When the (105) surface of BaZnBi2 (I4/mmm) is calculated with r2SCAN, the γ_surf is 0.4 J m⁻². We ran r2SCAN on the (110) face of Ti4SiBi2 (I4/mcm) and found that its γ_surf is 0.9 J m⁻². We ran r²SCAN+rVV10 on the (201) face of HfSn2F8 (C2/m) and found that its γ_surf is 0.2 J m⁻². We ran r2SCAN on the (20-1) surface of Lu7Bi8RhO32 (C2) (remark: may be polar) and found that its γ_surf is 1.0 J m⁻². We ran LDA on the (015) face of HfNbB2 (Amm2) and found that its γ_surf is 3.2 J m⁻². When the (100) surface of GaMoO4 (I41md) is calculated with r²SCAN+U+rVV10, the γ_surf is 1.0 J m⁻². We ran r2SCAN on the (301) face of Ti4Co4Ge7 (I4/mmm) (no spin) and found that its γ_surf is 1.7 J m⁻². When the (2-1-13) face of Sn2NbAsP6O24 (R3) is calculated with r2SCAN (remark: may be polar), the γ_surf is 1.3 J m⁻².